DFT results

DFT (PBEsol) run on rhombohedral KLiTa2S6 (#146) finished: effective mass of electrons = 0.46 m0
WC run on NaTlO (P63mc), -0.5% biaxial strain in the (0001) plane finished: effective mass of electrons = 0.26 m0
DFT (PBEsol) run on Ba2PbSn3O9 (P4/mmm), +3% uniaxial strain along [100], other dimensions held finished: effective mass of electrons = 0.17 m0
r2SCAN meta-GGA run on monoclinic ScAl3N4 (#8), -1% biaxial strain in the (100) plane (remark: doubtful) finished: effective mass of electrons = 1.02 m0
DFT-LDA run on tetragonal Al2GaAs3 (#119), +1% biaxial strain in the (110) plane (remark: doubtful) finished: effective mass of electrons = 0.09 m0
DFT (PBEsol) run on tetragonal HgAlGaSe4 (#82) finished: effective mass of electrons = 0.14 m0
GLLB-SC run on trigonal NaAgCl2 (#164) finished: effective mass of electrons = 0.47 m0
rSCAN run on 2H-SiC (P63mc), -1.5% uniaxial strain along [0001], other dimensions held finished: effective mass of electrons = 0.35 m0; vs lab value: unstrained SiC (α, wurtzite, P63mc): electron mass 0.6 m_e
DFT-LDA run on trigonal AlB3N2P2 (#156) finished: effective mass of electrons = 0.42 m0
PBE+D3(BJ) run on tetragonal MgSnO2 (#99) finished: effective mass of electrons = 0.50 m0
DFT (PBE) run on orthorhombic CdInAlO4 (#74) finished: effective mass of electrons = 0.22 m0
rSCAN run on rhombohedral RbGeI3 (R3m), +3% biaxial strain in the (10-10) plane, other dimensions held (remark: doubtful: the k-mesh, or the interpolation on it, may be too coarse) finished: effective mass of electrons = 0.35 m0
r2SCAN meta-GGA run on TaNbO5 (Pmc21), -2.25% biaxial strain in the (001) plane, other dimensions held (remark: doubtful: a control may not isolate what it is meant to, or may not be quite as described) finished: effective mass of electrons = 0.77 m0
DFT (PBEsol) run on orthorhombic Zr4TiO10 (#71) (remark: doubtful) finished: effective mass of electrons = 1.83 m0
DFT (PBEsol) run on In6Se5S, sheet, +1% uniaxial strain along a shortest lattice vector finished: effective mass of electrons = 0.18 m0
DFT (PBEsol) run on monoclinic Sr2HfSnO6 (#12), at 8 GPa (remark: doubtful) finished: effective mass of electrons = 0.40 m0
DFT (PBEsol) run on HfZr3O8 (P2) finished: effective mass of electrons = 1.37 m0
DFT (PBEsol) run on InGa4AlN6 (P3m1) finished: effective mass of electrons = 0.17 m0
DFT (PBE) run on monoclinic CuGaW2O8 (#3) finished: effective mass of electrons = 1.62 m0
PBE+D3(BJ) run on monoclinic BiAsN2F2 (#15), +4.5% shear strain between [001] and [010] (remark: doubtful: the k-points may have missed a band edge, or a crossing of bands) finished: effective mass of electrons = 0.83 m0
WC run on TiZrS4 (P3m1), +1.5% uniaxial strain along [11-20], other dimensions held (remark: doubtful: the gap is so narrow that the bands may be inverted) finished: effective mass of electrons = 1.00 m0
DFT (PBE) run on rhombohedral Ga3Al2Sb5 (#160), at 1.5 GPa (remark: doubtful: the gap is so narrow that the bands may be inverted) finished: effective mass of electrons = 0.02 m0
DFT (PBE) run on monoclinic caustic soda, +2% biaxial strain in the (001) plane finished: effective mass of electrons = 0.48 m0
DFT (PBE) run on trigonal ScGa2BN4 (#156) finished: effective mass of electrons = 0.76 m0